Calculated properties

Compound; Symmetry; Case; Functional; Remark; Result
Sr/Sn co-substituted wurtzite AlN with cation-site fractions of 4.17% Sr and 4.17% Sn; -; zero stress, one Al44Sr2Sn2N48 special quasirandom structure (SQS); r2SCAN+rVV10; -; "static permittivity perpendicular to c (at fixed strain) 8.30; static permittivity along c (at fixed strain) 10.52"
gas-phase dissociative electron attachment e⁻ + triaz → (CH3)2CHNNN + iPr⁻; -; parent molecule: the neutral radical of the 1,3-diisopropyltriazenido ligand; B2GP-PLYP-D3(BJ)//ωB97X-D3(BJ); not checked against measurements; thermochemical threshold energy at 0 K 0.63 eV
S substituting for Ni at the coincidence interface of NiAl(110) with bcc Ta(110); -; solute coverage 1 atom per 0.70 nm², 2:3 coincidence cell, 0° rotation, Ta strained 0.1% and 0.1%; DFT-r2SCAN; "not checked against measurements; an idealized interface, with no sites tried inside the Ta; the conductor would break within itself first"; free-surface segregation energy from a substitutional site in bulk NiAl (negative if bound) (solute on the NiAl fracture surface) -3.53 eV
gaseous GaH3(AsH3); -; name: (arsine)trihydridogallium; ωB97M-V without VV10//ωB97X-D3(BJ); -; dipole moment 3.45 D
Σ3 (110) twist grain boundary in bcc Ta; -; -; LAK + Landauer transport; the same calculation in r2SCAN missed its lab check; "specific resistance 0.537 fΩ m²; mean electron reflection probability 46.6 %; Landauer conductance per area 0.8683 ×10¹⁵ S/m²"
a-Si:H supercell of composition H12Si108 (hydrogen atomic fraction 10%); -; reaction Si-Si + H2O → Si-OH + H-Si of one molecule with one Si-Si bond, at one representative 2.35 Å bond, attacked Si coordinated to 4 Si, leaving Si coordinated to 4 Si at 98°, 100° and 102° to that bond; r2SCAN+rVV10; "barely checked against measurements; a learned potential made the glass; other bonds change too; probably about 0.2 eV too low, to judge by coupled cluster on molecules; the highest of 3 saddles"; activation barrier (from the molecule's lowest state beside the bond) 0.90 eV
InGaZnO4 with an amorphous structure; -; "In atom (neighbours O at 2.07, 2.16, 2.18, 2.20 and 2.52 Å; H at 1.86 Å; nearest metal Ga at 3.01 Å; 1.86 Å from the defect) at an O vacancy holding one H (charge -1; as H on metal; the missing O was bonded to 3 In; nearest metals In at 1.9 Å, In at 2.0 Å, In at 2.2 Å, Zn at 3.0 Å and In at 3.1 Å)"; LAK ΔSCF on r2SCAN geometries; "not checked against measurements; a learned potential made the glass; it may ionize in a larger cell; metals trap two of the electrons, and in HSE06 such forms are almost never as stable as charge +1; without the cell's charged background, about 0.2 eV higher per unit of positive charge"; core-level In 3d binding-energy shift (relative to its element's mean in the defect-free film) -0.08 eV
amorphous In-Ga-Zn oxide (In:Ga:Zn = 2:3:1); -; Ga atom (bonded to 4 O at 1.83 to 1.86 Å) (the higher in coupling of 2 such), defect-free, quenched sample 1; DFT-r2SCAN; "such values missed their lab check; a learned potential made the glass"; "quadrupole coupling C_Q of ⁷¹Ga 10.5 MHz; field-gradient asymmetry η 0.36"
4H-SiC; P63mc; Sn on C's site, on the 2b site with 4 Si neighbours at a mean 1.88 Å; DFT-r2SCAN; "this charge state isn't settled; may be far off, from a poor partition"; "Bader charge of the Sn atom (defect charge +3) -0.35 e; Bader charge of the Sn atom (defect charge +2) -0.79 e"
anatase TiO2(001) hydroxylated to 4.7 terminal OH per nm²; -; etch step *Ti + *OH + HF(g) + NH3(g) → *Ti-F + H2O(g) + NH3(g) (HF turning OH into H2O, with NH3 as the proton's relay), A = 1.28 nm² per surface cell; r2SCAN+rVV10; the saddle covers only a later part of the step; lower bound on the transition state's imaginary frequency 202 cm-1
zinc-blende GeSi; F-43m; Cr on Ge's site, with the pure elements as reservoirs; rev-vdW-DF2 with HSE06 band edges; not checked against measurements; "formation energy with Fermi level in mid gap 2.30 eV; most stable charge with Fermi level in mid gap 0.00 e"
amorphous Si3N4 with 4.3 NH2 and 4.3 NH per nm²; -; "reaction N-H* + Hf(OtBu)4 → N-Hf(OtBu)3* + tBuOH (Hf(OtBu)4 = tetrakis(tert-butoxo)hafnium) at a full inhibitor layer of acetylacetone (enol) (bound by Hacac + NH2* → C5H7O2* + NH3; 3.4 per nm²), less one molecule per cell,, 1.16 nm² cell, gas at 10 Pa"; transition-state theory on optB88-vdW//r2SCAN+rVV10; "not checked against measurements; a higher saddle may lie on the way; its edge-sharing tetrahedra may be unusually reactive; one patch of a glass that a learned potential made; the slab has a lower form; with estimated vibrations"; "log10 of the reverse rate constant in s⁻¹ (250 °C) 12.8; log10 of the reaction probability per collision (250 °C) -32.1"
Mn in place of Ti paired with a vacancy of O at the 180° domain wall on (100) in tetragonal PbTiO3; -; with a and b clamped to SrTiO3, charge 0, defect at (0.5, 0.5, 0.5) and (0.5, 0, 0.5) of the non-polar parent's cell, one defect per 65 Å² of wall; r2SCAN on r2SCAN+rVV10 geometries; not checked against measurements; "binding energy to the wall (positive if they attract) 0.469 eV; size of its energy difference between the two domains 0.001 eV"
tetragonal germania; -; C_O, neutral defects, 1 × 10²⁰ cm⁻³, directionally averaged; r2SCAN + T-matrix and Boltzmann transport; "this method missed its lab check; the change in the bonds probably reaches beyond the atoms calculated"; "reduction of the lattice thermal conductivity at 300 K 13 %; added thermal resistivity at 300 K 2.9 m K/kW"
fluorine-terminated m-HfO2(-111) with a F surface density of 18.3 nm⁻²; -; reaction Hf* + 4 F* + CH3CN(g) → Hf vacancy + HfF4(CH3CN)(g) at a top Hf atom (originally bonded to already come out onto the surface, 6.3 Å from its site, and has 6 F), rebuilt surface, 1.31 nm² simulation cell; HSE06-D3(BJ)//r2SCAN+rVV10; "not checked against measurements; the surface has many rebuilt forms, and lower ones may exist; the surface is metastable, as it has a lower form"; overall reaction energy per atom removed 1.85 eV
an extra Ca atom in amorphous silicon oxycarbide with 9% C and no H; -; charge 0, mean over cells' lowest sites; PBEsol on r2SCAN geometries; "not checked against measurements; the glass is a bond-switching model; charge or spin leaves the guest in some cells"; "solution energy (against bulk Ca) -1.53 eV; solution energy (against a free Ca atom) -3.64 eV"
Ru; P63/mmc; Rh on Ru's site at the top of the slip by 1/3[1-100] on (0001); PBEsol on r2SCAN geometries; "not checked against measurements; the reference site may not be converged"; segregation energy (on the site nearest the fault plane, negative if bound) -0.170 eV
bare m-ZrO2(-111) surface; -; "surface Zr atom (bonded to 6 O, and to Si of the adsorbate; 0.9 Å below the adsorbate-free surface's top heavy atom) beside reacted Si2H6 (split into SiH3 (on O) and SiH3 (on Zr)), adsorbed at a surface density of 0.75 × 10¹⁴ per cm²"; r2SCAN ΔSCF on r2SCAN+rVV10 geometries; "its lab check passed, but had no case like this; its calibration, in a metal, may not carry over; other products may be lower; less sure for a transition metal in a compound"; core-level Zr 3d5/2 binding energy (from the vacuum level of the adsorbate-free surface, calibrated to one measured line) 186.32 eV
silicon; -; N_i-O_i, charge +1, atom: O with 3 Si at 1.77 to 1.83 Å, part of the defect; HSE06 ΔSCF on r2SCAN geometries; "such values missed their lab check; one k-point can split like atoms by about 0.3 eV"; core-level O 1s binding-energy shift (relative to interstitial O at charge 0) 2.16 eV
acid dissociation [WOF4(H2O)] ⇌ [WOF4(OH)]⁻ + H⁺ in water; -; -; DLPNO-CCSD(T)/CBS//B3LYP-D4 plus ωB97M-V/SMD solvation with no outer waters and a literature proton hydration energy; "the same calculation in ωB97M-V/SMD missed its lab check; the method's mean absolute error on like measurements is 4.4 log units"; pKa at 25 °C -3.2
the fourth transition state in the aqueous cleavage of the Si-N bond of Si(NH2)2F-NH2 (a cluster model of silicon nitride) by acid hydrolysis with H3O⁺; -; "3 further explicit waters, etchant at 1 mol/L, associative path; at this point: Si-O forms"; B3LYP-D4/C-PCM; the vibrations don't confirm a saddle; "Si-N distance (bond to the leaving group) 1.938 Å; magnitude of the imaginary frequency 29 cm-1; Si-O distance (forming bond) 2.226 Å; angle between the forming bond and the bond to the leaving group 81 degrees"
benzaldehyde adsorbed on bare β-Mo2N(001); -; coverage 0.69 per nm², intact; vdW-DF2; the surface is metastable, as it has a lower form; shortest bond from adsorbate C to surface Mo 2.29 Å
the gas-phase dissociative electron attachment e⁻ + AlCl3(C2H4) → AlCl3⁻ + C2H4; -; -; PBE0-D3(BJ)//ωB97X-D3(BJ); not checked against measurements; thermochemical threshold energy at 0 K -0.84 eV
B/Gd co-substituted wurtzite AlN with cation-site fractions of 12.5% B and 12.5% Gd; -; zero stress, one Al36B6Gd6N48 special quasirandom structure (SQS); r2SCAN+rVV10; -; "density 4.214 g/cm³; effective polar phonon frequency (perpendicular to c) 575 cm-1; effective polar phonon frequency (along c) 552 cm-1"